First-principles data

Ti3TaC4 in No. 221, neutral missing tantalum atom (v_Ta), 32-site supercell, all Δμ = 0 relative to the elemental phases
functional: rMS-RPBEl
remark: doubtful: it includes the strain energy of another functional's geometry
energy of formation: 7.74 eV

Ba2Sr2Cu in P4/mmm, neutral Sr interstitial, 30-atom cell, from the pure elements
functional: WC
remark: doubtful: the cell, or its vacuum, may be too small for this result
energy of formation: -2.19 eV

Tl2ThF6 in No. 189, neutral missing thallium atom (v_Tl), 27-site supercell, all Δμ = 0 relative to the elemental phases
functional: HSE06
remark: doubtful: it includes the strain energy of another functional's geometry
energy of formation: 3.60 eV

ordered In0.6Ga0.4P0.4Sb0.6 in No. 8, neutral missing gallium atom (v_Ga) (next to 4 Sb), 30-site supercell, all Δμ = 0 relative to the elemental phases
functional: AM05
remark: doubtful: it includes the strain energy of another functional's geometry
energy of formation: 1.72 eV